DFT-PBEsol run on Ca₃SbCl₃ (Pm-3m) finished: bulk modulus B = 35 GPa
DFT-PBEsol run on La₂PdSn₃ (Cm) finished: bulk modulus B = 73 GPa
DFT (r2SCAN) run on Mn₂InGe (P4/mmm) (remark: doubtful: it relaxed to a cell whose proportions differ from the given one's by over 8%) finished: bulk modulus B = 48 GPa
DFT-PBEsol run on BaYNi2Si2 (P4mm) finished: bulk modulus B = 45 GPa
hybrid DFT (HSE06) run on Rh₃Zn₂Sb (P-3m1) finished: bulk modulus B = 190 GPa
hybrid DFT (HSE06) run on Sc4Zr (I4/m) finished: bulk modulus B = 61 GPa
rVV10 run on TiZrSe₃Te (P3m1) finished: bulk modulus B = 34 GPa
DFT-PBEsol run on Ge₃Si₂C (P3m1) finished: bulk modulus B = 92 GPa
DFT-PBEsol run on SrCrF₆ (P312) finished: bulk modulus B = 35 GPa
PET-MAD-S 1.6 (machine-learned potential) run on GaAl₂B₂P₅ (R3m) finished: bulk modulus B = 104 GPa
B3LYP run on Ba₂Sr₂AsSe₂I (P2/m) finished: bulk modulus B = 32 GPa
DFT-PBEsol run on In₂BC₂ (I4/mmm) finished: bulk modulus B = 113 GPa
DFT-PBEsol run on GaAl₃As₂BiSb (Cm) finished: bulk modulus B = 57 GPa
PET-OMAD-S (machine-learned potential) run on SrRu₂P₂ (I4/mmm) finished: bulk modulus B = 88 GPa
BLYP+SOC run on Cs4CuBr3 (Cmmm) finished: bulk modulus B = 8 GPa
PET-OMat-S (machine-learned potential) run on CuGa₄AlTe₈ (P-42m) finished: bulk modulus B = 29 GPa
MACE-MPA-0 (machine-learned potential) run on Sr₂CdO₃ (Immm) finished: bulk modulus B = 79 GPa
DFT-PBEsol run on Ga2AlNP2 (Imm2) finished: bulk modulus B = 107 GPa
DFT-PBEsol run on Na₂LaScTe₄ (P2/m) finished: bulk modulus B = 32 GPa
PET-MAD-S 1.6 (machine-learned potential) run on CdIn₂GeO₆ (R-3) finished: bulk modulus B = 153 GPa
DFT-PBEsol run on Mg₂LuAs₂ (P-3m1) finished: bulk modulus B = 69 GPa
PET-OMat-S (machine-learned potential) run on ScCdGa (P-6m2) finished: bulk modulus B = 71 GPa
PET-OMat-S (machine-learned potential) run on Mg₂PdAl (P6₃/mmc) finished: bulk modulus B = 76 GPa
GFN1-xTB (tight binding) run on BeAg₂Br₄ (I-42m) finished: bulk modulus B = 18 GPa